First-principles data

RPBE on r2SCAN+rVV10 geometries gives a shorted capacitor of wurtzite AlN (0001) between C-ended TaC(111) electrodes (8 cation planes thick, rock-salt TaC strained to fit the film, abrupt single-domain model) (remark: not checked against measurements) an out-of-plane electric field in the film (negative if it opposes the polarization) of 9.2 MV/cm. HSE06 gives a Ru interstitial in diamond cubic Si (ground-state configuration in each charge state) a transition level above the valence band top at a hydrostatic volume change of -1.5% (0/-1) of 1.105 eV and a transition level above the valence band top at a hydrostatic volume change of +1.5% (0/-1) of 1.159 eV. ωB97M-V/SMD//B3LYP-D4 gives the second transition state in the aqueous cleavage of the Si-O bond of Si(OH)3-OH by HF with HCl (3 further explicit waters, etchant at 1 mol/L, its parts already together, associative path; at this point: 2 H transfers) a Si-O Wiberg bond order (bond to the leaving group) of 0.72, an intrinsic atomic orbital charge on the central Si of 1.93 e and an intrinsic atomic orbital charge on the leaving O of -0.92 e. r2SCAN+rVV10//PBE0-D3(BJ) predicts that the gas-phase reaction AlH(CH3)F → AlH(CH3) + F (remark: not checked against measurements) has a reaction enthalpy at 298 K of 658.8 kJ/mol. HSE06 gives Ru on the Ti site in Pb2ZrTiO6 (R3m) (remark: a charge may not be stable; the carriers may be the host's own) a lowest stable charge of -4 e. harmonic transition-state theory on r2SCAN+rVV10//rev-vdW-DF2 gives the reaction Ta((CH3)3CN)(N(CH3)2)2(NH)* → Ta((CH3)3CN)(N(CH3)2)2N* + H* on N-terminated ε-TaN(10-11) (remark: the same calculation in rev-vdW-DF2 missed its lab check on barriers) a log10 of the forward rate constant in s⁻¹ (200 °C) of 4.1, a log10 of the forward rate constant in s⁻¹ (300 °C) of 5.5, a log10 of the forward rate constant in s⁻¹ (400 °C) of 6.4 and a log10 of the backward rate constant in s⁻¹ (300 °C, per site at unit coverages) of -4.1. ωB97M-V//ωB97X-D3(BJ) predicts that gaseous AlMe(NEtMe)⁻ (anion of: (ethylmethylamido)(methyl)aluminium) has a ground-state spin multiplicity of 1. harmonic transition-state theory on optB88-vdW//rev-vdW-DF2 gives the reaction Ni(NO)* → Ni* + NO* on Ni(111) (remark: the same calculation in rev-vdW-DF2 missed its lab check on barriers) a log10 of the backward rate constant in s⁻¹ (300 °C, per site at unit coverages) of 10.8.